{"formula": "anatase (titania)", "case": "Bi-for-Ti substitution (Bi_Ti), charge 0, spin 1/2, about D2d symmetry", "xc": "PBEsol on HSE06 geometries", "remark": "this charge is never the stable one", "net unpaired spin on all bismuth atoms combined [electrons]": 0.18, "net unpaired spin on all oxygen atoms combined [electrons]": 0.64, "net unpaired spin on all titanium atoms combined [electrons]": 0.18}
{"formula": "diamond-cubic Ge", "sg": "Fd-3m", "case": "Bi on Ge's site next to S on Ge's site, at the measured lattice, charge 0, spin 1/2, about Cs symmetry", "xc": "DFT-HSE06", "remark": "this charge is never the stable one; sensitive to the k-mesh", "net unpaired spin on all bismuth atoms combined [electrons]": 0.02, "net unpaired spin on all germanium atoms combined [electrons]": 0.85, "net unpaired spin on all sulfur atoms combined [electrons]": 0.13}